With DD-RSH-CAM, we obtain for ordered Sc₀.₇₅In₀.₂₅N (I4/mmm, no. 139) (at 1.5 gigapascals) a theoretical E_gap of 1.69 eV. With rVV10, we obtain for AlSnSbTe₄ (R3m, no. 160) a mean atomic volume of 31.7 Å^3/atom. Calculations on Na₂In₃Cl₅ (C2/m, no. 12) with DFT-r2SCAN yield an enthalpy of formation of -1.38 eV per atom. With DFT-PBEsol, we obtain for LaBiO₂Te (I4mm, no. 107) a hole effective mass (harmonic mean over directions) of 0.540 m_0, a G_Hill of 33.57 GPa, a Hill-averaged Young's modulus of 87.43 GPa, an elastic constant C11 of 152.0 GPa and an elastic constant C12 of 51.88 GPa.